Computed values

Br8 Cs4 K1 Tl3 in R-3m, no. 166 | r2SCAN | bandgap (r2SCAN, SOC not included) 3.77 eV